Simulation summary

Crystal  Symmetry  Case  Functional  Remark  Result
ordered K0.5Na1.5Ga3  I4mm  +3% equibiaxial strain in (001)  PET-MAD-S 1.6 (machine-learned potential)  -  energy relative to the unstrained cell 10.56 meV/atom; mean in-plane stress, positive in tension 2.204 GPa
MoSeTe  P-6m2  -1.5% equibiaxial strain in (0001)  rVV10  -  energy relative to the unstrained cell 5.518 meV/atom; mean in-plane stress, positive in tension -2.565 GPa
quartz (silicon dioxide)  P3221  +3% equibiaxial strain in (0001)  PBEsol+D3(BJ)-ATM  -  energy relative to the unstrained cell 5.594 meV/atom; mean in-plane stress, positive in tension 2.275 GPa
Ga2AlN3  P3m1  +1.5% equibiaxial strain in (0001)  MACE-MPA-0+D3(BJ) (machine-learned potential)  -  energy relative to the unstrained cell 6.297 meV/atom; mean in-plane stress, positive in tension 5.927 GPa
ordered Hf0.5Ti0.5S2  P2/m  applied [010]–[001] shear of +2.25%  rev-vdW-DF2  -  energy relative to the unstrained cell 2.000 meV/atom; shear stress 1.416 GPa
ordered Al0.5Ga0.5As0.5P0.5  Pmm2  -2.4% equibiaxial strain in (010)  PET-OMAD-S (machine-learned potential)  -  energy relative to the unstrained cell 11.90 meV/atom; mean in-plane stress, positive in tension -3.726 GPa
lithium manganese dioxide  P-1  -3% equibiaxial strain in (001)  MACE-MPA-0+D3(BJ) (machine-learned potential)  -  energy relative to the unstrained cell 19.97 meV/atom; mean in-plane stress, positive in tension -11.58 GPa
ordered CuIn0.5Ga0.5Se2  I-4  +3% equibiaxial strain in (100)  CHGNet 0.3.0 (machine-learned potential)  -  energy relative to the unstrained cell 3.124 meV/atom; mean in-plane stress, positive in tension 0.675 GPa
HfTiGe2  Pmma  +3.6% biaxial strain in the (001) plane, other dimensions held  DFT-PBEsol  doubtful  energy relative to the unstrained cell 42.33 meV/atom
calcium zirconium oxide  Cm  -1.6% equibiaxial strain in (010)  DFT-r2SCAN  -  energy relative to the unstrained cell 4.296 meV/atom; mean in-plane stress, positive in tension -3.449 GPa
hexagonal Pd2Ge  P-62m  +1.5% equibiaxial strain in (0001)  PET-OMAD-S (machine-learned potential)  -  energy relative to the unstrained cell 1.116 meV/atom; mean in-plane stress, positive in tension 0.623 GPa
ordered Ge0.25Si0.75O2  C2/m  +2% biaxial strain in (100), no Poisson relaxation  rigid-ion Morse (force field)  -  energy relative to the unstrained cell 15.46 meV/atom; mean in-plane stress, positive in tension 13.76 GPa